With RPBE on rescaled r²SCAN geometries, we obtain for the bound B–vacancy pair, with the vacancy on the Mo site, in Mo$_{2}$C (molybdenum carbide) (space group Pbcn, #60) (B next to 1 C and 4 Mo) (remark: not checked against measurements) a vacancy trapping energy of interstitial boron neglecting zero-point energy (positive when trapping is favorable) of 0.78 eV and a vacancy trap binding energy for the boron interstitial (attraction positive, r2SCAN ZPVE included) of 0.80 eV.